crystal	space group	case	functional	result
Si4C3Ge	P-43m	-	LDA	volume 12.3 Å³ per atom
In3Zr5	No. 65	keeping the Ti5In3 lattice	rSCAN	DOS near E_F (about ±0.2 eV) 0.679 states/eV per atom